First-principles data

Crystal  System  Functional  Remark  Result
amorphous SiO<sub>2</sub> with 4.1 OH/nm²  reaction O-H* + acetone → O-(acetone·H)*, slab cell with a surface area of 1.45 nm²  r2SCAN+rVV10  one patch of a glass that a learned potential made; the slab has a lower form  Bader charge of the reacting C atom at the transition state 0.91 e
bare Ru(10-10)  reaction aniline → C6H6N* + H* (by C-H scission), 0.92 nm² cell  r2SCAN+rVV10  r2SCAN+rVV10's magnetism here may be an artefact  Bader charge of the reacting C atom at the transition state -0.21 e; Bader charge of the reacting H atom at the transition state -0.07 e
bare W(110)  reaction Mo(PhEt)2 → C16H19Mo* + H* (by C-H scission; Mo(PhEt)2 = bis(ethylbenzene)molybdenum) at a full inhibitor layer of (dimethylamino)trimethylsilane (bound by SiMe3(NMe2) → SiC5H14N* + ½ H2; 2.0 per nm²), less one molecule per cell,, 1.48 nm² cell  r2SCAN+rVV10  -  Bader charge of the reacting C atom at the transition state -0.42 e; Bader charge of the reacting H atom at the transition state -0.21 e
Cu (111), bare  reaction Hf(NMe2)4 → C8H23HfN4* + H* (by C-H scission; Hf(NMe2)4 = tetrakis(dimethylamido)hafnium) at a full inhibitor layer of methanethiol (bound by MeSH → CH3S* + ½ H2; 6.1 per nm²), less one molecule per cell,, slab cell with a surface area of 1.48 nm²  r2SCAN+rVV10  the inhibitors move aside, over an unknown barrier  Bader charge of the reacting C atom at the transition state 0.55 e; Bader charge of the reacting H atom at the transition state -0.25 e
Mo (110), bare  reaction Mo(PhEt)2 → C16H19Mo* + H* (by C-H scission; Mo(PhEt)2 = bis(ethylbenzene)molybdenum) at a full inhibitor layer of acetylacetone (enol) (bound by Hacac → C5H7O2* + ½ H2; 3.3 per nm²), less one molecule per cell,, slab cell with a surface area of 1.54 nm²  r2SCAN+rVV10  -  Bader charge of the reacting C atom at the transition state -0.25 e; Bader charge of the reacting H atom at the transition state -0.16 e